Calculated properties

Compound; Space group; System; Functional; Remark; Result
monoclinic Pd5Sn; #12; biaxially strained by +1.5% in the (010) plane; OFR2; -; density of states within about 0.2 eV of the Fermi level 0.733 states/eV per atom
orthorhombic ScZnGaSi; #47; -; MACE-MPA-0 (machine-learned potential); without LO-TO splitting; highest zone-center phonon 284 cm⁻¹